DFT results

crystal; space group; case; functional; remark; result
indium gallium zinc oxide; #10; N_O–Al_Zn complex, Ga and Zn ordered in rows, charge +1, spin 1/2, on the O site with 2 Ga and 2 Zn at a mean 2.03 Å, about Cs symmetry, nucleus: Zn with 4 O at 1.93 to 2.03 Å, 2.55 Å from the atom with the most spin; r2SCAN on HSE06 geometries; -; "C_Q(⁶⁷Zn) 8.82 MHz; atomic spin population (Voronoi partitioning) 0.018 electrons"
zinc monoxide; -; Sb_Zn center, charge +2, spin 1/2, about C3v symmetry, nucleus: Zn with 4 O at 1.93 to 2.08 Å, 3.35 Å from the atom with the most spin, mean of 6 alike; HSE06 hybrid DFT; this charge is never the stable one; "C_Q(⁶⁷Zn) 22.2 MHz; electric field gradient asymmetry parameter 0.28; atomic spin population (Voronoi partitioning) 0.005 electrons; l = 1 component of the spin population in the atom's PAW sphere 0.001 electrons; N_d↑ − N_d↓ in the atom's PAW sphere 0.001 electrons"